When At8BeZn3 (space group C2) is calculated with r²SCAN+D3(BJ), the volumetric mass density is 6.494 g/cm3, the mean nearest-neighbour (NN) spacing is 2.643 Å, the unit-cell edge length a is 9.069 Å, the cell length b is 11.72 Å, the c is 9.077 Å and the conventional unit cell angle β is 92.67 degrees.
When GaMgNi (space group Amm2) is calculated with r2SCAN meta-GGA, the volumetric mass density is 5.210 g/cm3, the mean nearest-neighbour (NN) spacing is 2.504 Å, the unit-cell edge length a is 4.252 Å, the cell length b is 5.378 Å, the c is 8.515 Å and the mean distance between the magnesium site and the 10 closest atoms is 2.791 Å.
We ran r2SCAN meta-GGA on CaMg2S2Se (space group Immm) and found that its volumetric mass density is 3.120 g/cm3, its mean nearest-neighbour (NN) spacing is 2.634 Å, its unit-cell edge length a is 3.821 Å, its cell length b is 5.591 Å, its c is 11.55 Å and its average distance from S to its 6 nearest neighbors is 2.721 Å.
We ran r2SCAN meta-GGA on CNbSi (space group P4/nmm) and found that its volumetric mass density is 6.190 g/cm3, its mean nearest-neighbour (NN) spacing is 1.962 Å, its unit-cell edge length a is 3.258 Å, its c is 6.722 Å and its d_avg (Si site to first-shell neighbours) is 1.868 Å.
When Al2As3Ga (space group Imm2) is calculated with GGA-PBEsol, the volumetric mass density is 4.221 g/cm3, the mean nearest-neighbour (NN) spacing is 2.457 Å, the unit-cell edge length a is 4.015 Å, the cell length b is 12.04 Å, the c is 5.671 Å and the mean distance between the arsenic site and the 4 closest atoms is 2.457 Å.
When AlFe2La (space group R-3m) is calculated with r2SCAN meta-GGA, the volumetric mass density is 5.806 g/cm3, the mean nearest-neighbour (NN) spacing is 2.569 Å, the unit-cell edge length a is 4.295 Å, the c is 14.91 Å and the mean distance between the iron site and the 10 closest atoms is 2.785 Å.
We ran r2SCAN meta-GGA on BaRaSe2 (space group P4/mmm) (1:1 superlattice) and found that its volumetric mass density is 5.623 g/cm3, its mean nearest-neighbour (NN) spacing is 3.376 Å, its unit-cell edge length a is 4.775 Å, its c is 6.753 Å, its average distance from Ra to its 6 nearest neighbors is 3.376 Å and its average distance from Ba to its 6 nearest neighbors is 3.376 Å.
We ran r²SCAN+D3(BJ) on SnS2 (space group P42/nmc) and found that its volumetric mass density is 3.921 g/cm3, its mean nearest-neighbour (NN) spacing is 2.413 Å, its unit-cell edge length a is 3.757 Å, its c is 10.97 Å and its mean distance between the tin site and the 4 closest atoms is 2.413 Å. Measurements on SnS2 (P-3m1) find a density of 4.5 g/cm³ (288 to 298 K).
When Au4SbSn (space group P4mm) is calculated with GGA-PBEsol, the volumetric mass density is 14.15 g/cm3, the mean nearest-neighbour (NN) spacing is 2.810 Å, the unit-cell edge length a is 4.096 Å, the c is 7.193 Å and the d_avg (Au site to first-shell neighbours) is 2.940 Å.
When O8Pb3Si (space group Cmmm) is calculated with r2SCAN meta-GGA, the volumetric mass density is 8.735 g/cm3, the mean nearest-neighbour (NN) spacing is 1.947 Å, the unit-cell edge length a is 6.746 Å, the cell length b is 6.755 Å, the c is 6.487 Å and the mean distance between the lead site and the 6 closest atoms is 2.170 Å.
We ran r2SCAN meta-GGA on C5Zr6 (space group C2/m) and found that its volumetric mass density is 6.393 g/cm3, its mean nearest-neighbour (NN) spacing is 2.272 Å, its unit-cell edge length a is 5.787 Å, its cell length b is 10.00 Å, its c is 5.786 Å and its conventional unit cell angle β is 109.6 degrees.
When AsGaTi (space group P4/nmm) is calculated with r2SCAN meta-GGA, the volumetric mass density is 6.357 g/cm3, the mean nearest-neighbour (NN) spacing is 2.592 Å, the unit-cell edge length a is 3.612 Å, the c is 7.710 Å and the mean distance between the titanium site and the 9 closest atoms is 2.733 Å.